Σ3 (112) symmetric tilt grain boundary about the [1-10] axis in CsCl-type RuAl, with Ru substituting for Al, 1.15 solute atoms/nm² by DFT (PBEsol) (remark: not checked against measurements) → segregation energy from the same sort of site in bulk RuAl (negative if bound) (most stable site) -1.27 eV